1. e + RuH(CO)2 → CO + RuH(CO)+ + 2e (dissociative ionization, gas phase): ωB97M-V//ωB97X-D3(BJ) (remark: not checked against measurements) thermochemical threshold energy at 0 K 9.42 eV
2. gas-phase ion-pair formation e⁻ + Me2O → CH2OMe⁺ + H⁻ + e⁻, parent molecule: dimethyl ether: r2SCAN-D4//ωB97X-D3(BJ) (remark: not checked against measurements) thermochemical threshold energy at 0 K 10.35 eV